Simulation summary

FeUAs<sub>2</sub> [P4/nmm, no. 129], (100) slab, 3.9 Å film; GGA-PBEsol (remark: doubtful); net magnetization 0.14 μB per atom
RhVAs [Pnma, no. 62]; HSE12s; net magnetization 0.85 μB per atom
FeNaF<sub>3</sub> [Pnma, no. 62], (100) slab, 11.3 Å film; GGA-PBEsol; net magnetization 0.80 μB per atom
NiSb2O6 [P42/mnm]; GGA-PBEsol; net magnetization 0.22 μB per atom
Ni<sub>3</sub>Co<sub>3</sub>V [P6<sub>3</sub>/m, no. 176]; r²SCAN (remark: doubtful); net magnetization 0.78 μB per atom
CoRu<sub>2</sub> [P-6m2, no. 187]; HSEsol; net magnetization 0.90 μB per atom
CuPt<sub>2</sub>Co, slab cut parallel to the (110) plane, about 8 Å thick, with Ir for the outermost Co; r²SCAN; net magnetization 0.57 μB per atom
CuC<sub>4</sub>N<sub>2</sub>H<sub>4</sub>Cl<sub>2</sub> [C2/m, no. 12]; PBEsol+SOC; net magnetization 0.08 μB per atom
MnCoPd2Ni8 [P-1]; HSE; net magnetization 1.11 μB per atom
Ga<sub>2</sub>Cr<sub>2</sub>Se<sub>3</sub>S<sub>3</sub> [Cm, no. 8]; rev-vdW-DF2; net magnetization 0.60 μB per atom
Ca2Mn2P2N [C2/m], (010) surface, 5.5 Å film; GGA-PBEsol; net magnetization 0.25 μB per atom
Ni<sub>4</sub>PdPt<sub>3</sub> [P4mm, no. 99], (110) slab, 5.7 Å film; GGA-PBEsol; net magnetization 0.53 μB per atom
Rh<sub>4</sub>MnTi<sub>5</sub> [P4/mmm, no. 123], (101) slab, 8.7 Å film; r²SCAN (remark: doubtful); net magnetization 0.20 μB per atom
PbCoGdSi<sub>2</sub> [Fmm2, no. 42]; PBEsol+SOC; net magnetization 1.36 μB per atom
Pt<sub>2</sub>Pd<sub>2</sub>Fe [Cm, no. 8]; DFT-LDA; net magnetization 0.81 μB per atom
PuSrO<sub>4</sub> [R-3m, no. 166]; r²SCAN; net magnetization 0.33 μB per atom